We ran GGA-PBEsol on Al3InP2As2 in R3m (pressure: 6 GPa) (remark: without LO-TO splitting) and found that its highest Γ-point phonon frequency is 481 cm-1.

We ran HSE on PtHfGe2 in P4/nmm and found that its atomic volume is 17 Å^3/atom.